Calculated properties

HSE06 gives Ag on the Ga site in wurtzite GaN (P6_3mc, no. 186) (charge +1, spin 3/2, about C3v symmetry, nucleus: Ga with 4 N at 1.94 to 1.95 Å, 6.1 Å from the atom with the most spin, mean of 6 alike) an e²qQ/h for ⁶⁹Ga of 1.41 MHz, an asymmetry parameter η of 0.62, a Voronoi spin population of the atom of 0.000 electrons and a d-orbital spin population in the atom's PAW sphere of 0.001 electrons.